Simulation summary

Formula & Space group & Case & Theory & Remark & Result & observed \\
\hline
rhombohedral Cu3 S3 Ta1 Te1 & R3m & -2% uniaxial strain parallel to [11̄00] & rev-vdW-DF2 & doubtful & electron effective mass 1.12 m_e & - \\
Ru9Ir & P-6m2 & - & r²SCAN & - & density of states within about 0.2 eV of the Fermi level 0.790 states/eV per atom & - \\
monoclinic Bi1 In1 Pd2 Sn1 & C2/m & - & PBEsol & without LO-TO splitting & highest zone-center phonon 190 cm-1 & - \\
tetragonal Co1 Hg3 Ti4 & P4/mmm & - & PBEsol & doubtful: it relaxed to a cell whose proportions differ from the given one's by over 8%; without LO-TO splitting & highest zone-center phonon 245 cm-1 & - \\
rhombohedral perovskite KNbO₃ & - & (101̄0) plane strained biaxially by +1% & GW (G0W0 from LDA) & - & calculated smallest direct gap 4.450 eV & - \\
orthorhombic ordered Mg₀.₅Zn₀.₅LaGe & Immm & - & r2SCAN+SOC & - & density of states within about 0.2 eV of the Fermi level 0.469 states/eV per atom & - \\
Ni3In & Pm-3m & +3.6% shear strain between [110] and [001] & WC & - & magnetic moment 0.12 μB/atom & - \\
orthorhombic Cr1 S2 & Fmm2 & - & HSE06+D3(BJ) & - & onset of strong absorption (10 per μm) 1.390 eV; reflectance at 589 nm 43.60 %; refractive index at 589 nm 4.548; extinction coefficient at 589 nm 1.213; refractive index at 193 nm 1.031; extinction coefficient at 193 nm 2.716 & - \\
PbZrO3 & Amm2 & +3% shear strain between [100] and [010] & PET-MAD-S 1.6 (machine-learned potential) & - & energy relative to the unstrained cell 2.952 meV/atom; shear stress 2.144 GPa & - \\
monoclinic Ge1 O8 Pb1 Zn4 & C2/m & - & r²SCAN & doubtful & hole mass (harmonic mean over directions) 1.704 m_e & - \\
ordered GeSe₀.₅Te₀.₅ & - & sheet, isotropic in-plane strain of +1.5% & PBEsol & without LO-TO splitting & highest zone-center phonon 228 cm-1 & - \\
trigonal ordered Hf₀.₂₅Zr₀.₇₅P & P3̄m1 & shear strain of +3.38% between the [112̄0] and [11̄00] directions & PBEsol & - & density of states within about 0.4 eV of the Fermi level 0.288 states/eV per atom; energy relative to the unstrained cell 4.033 meV/atom; shear stress 2.130 GPa & - \\
tetragonal Pt3 Rh5 & I4̄m2 & - & MACE-MPA-0 (machine-learned potential) & - & elastic constant C44 142.4 GPa; Poisson's ratio (Hill average) 0.310; longitudinal speed of sound in a polycrystal 5.168 km/s; transverse speed of sound in a polycrystal 2.709 km/s; elastic Debye temperature 368.8 K & - \\
SrAg2Se2 & C2/c & - & LDA & - & calculated smallest direct gap 0.481 eV & - \\
3R-MoSe₂ & R3m & +2% uniaxial strain parallel to [0001] & rev-vdW-DF2 & - & hole mass (harmonic mean over directions) 1.055 m_e; energy relative to the unstrained cell 0.777 meV/atom; uniaxial stress, positive in tension 0.720 GPa & MoSe2 (phase not stated): hole mass = 0.75 m_e (monolayer, spin-resolved, heavier of two spin-split valence bands) \\
monoclinic ordered ReSi₀.₅Ge₀.₅ & P2₁ & - & SevenNet-0 (machine-learned potential) & - & formation energy -0.11 eV/atom & - \\
Co2WAl2 & I4/mmm & - & HSE06 & - & density of states within about 0.2 eV of the Fermi level 0.232 states/eV per atom; spin polarisation near the Fermi level -85.13 %; largest spin moment on one atom 1.718 μB & - \\
rhombohedral Bi1 K1 O6 Sn2 & R3 & lattice fixed to that of KBiTi₂O₆ & r²SCAN & - & calculated band gap 3.34 eV & - \\
C4H21NO6 & P21/m & at 0.5 GPa & r2SCAN+D4 & doubtful & hole mass (harmonic mean over directions) 4.514 m_e & - \\
monoclinic ordered Hg₀.₆Zn₀.₄Se₀.₂Te₀.₁S₀.₇ & Pm & - & r²SCAN & - & formation energy -0.43 eV/atom & - \\
rhombohedral B2 Ge1 Hg1 O6 & R3̄ & - & PBEsol & - & calculated smallest direct gap 2.319 eV & - \\
trigonal Si1 Te3 Y1 & P3̄1m & - & MACE-MPA-0+D3(BJ) (machine-learned potential) & - & lowest optical phonon at the zone centre (negative if imaginary) 21.60 cm⁻¹ & - \\
trigonal Cr1 Na1 S2 & P3̄m1 & - & r2SCAN-L & - & formation energy -1.20 eV/atom & - \\
trigonal F9 Ni1 Ti2 & P3̄m1 & - & CHGNet 0.3.0 (machine-learned potential) & - & elastic constant C44 58.71 GPa; Poisson's ratio (Hill average) 0.339; longitudinal speed of sound in a polycrystal 6.739 km/s; transverse speed of sound in a polycrystal 3.327 km/s; elastic Debye temperature 449.4 K & - \\
TiV3Te8 & R-3m & spins parallel & r2SCAN+D3(BJ) & - & magnetic moment 0.33 μB/atom & - \\
hexagonal Ba3 C3 N3 Rh1 & P6₃/m & - & HSE06 & - & calculated band gap 0.99 eV & - \\
monoclinic C₆H₄INO & P2₁ & - & DD-PBE0 & - & calculated smallest direct gap 2.550 eV & - \\
triclinic Ca1 Ga2 P4 Sr2 & P1 & +1.5% uniaxial strain parallel to [100] & mTASK & - & calculated smallest direct gap 2.465 eV & - \\
Sc2FeCo3 & R-3m & +0.8% biaxial strain in the (0001) plane & TASK & - & density of states within about 0.2 eV of the Fermi level 0.637 states/eV per atom; spin polarisation near the Fermi level -59.52 %; largest spin moment on one atom 2.663 μB & - \\
tetragonal Hf1 Nb4 Ta3 & I4/mmm & - & r²SCAN & - & density 12.30 g/cm³; mean distance to the nearest neighbour 2.862 Å; lattice constant a 6.665 Å; lattice constant c 13.29 Å & - \\
hexagonal Ge6 Nb1 Ni6 & P6/mmm & - & PBEsol & - & density of states within about 0.4 eV of the Fermi level 0.635 states/eV per atom; shear modulus (Hill average) 84.72 GPa; Young's modulus (Hill average) 219.8 GPa; elastic constant C11 272.2 GPa; elastic constant C12 119.3 GPa; elastic constant C13 117.6 GPa & - \\
tetragonal B5 H9 & I4mm & - & r2SCAN+D3(BJ) & - & median energy of the optical transitions 10.12 eV & - \\